Calculated properties

At the r²SCAN+D3(BJ)-ATM level, orthorhombic TaVS<sub>5</sub> in Pmm2 shows an electronic density of states near the Fermi level (within about 0.2 eV) of 0.220 states/eV per atom.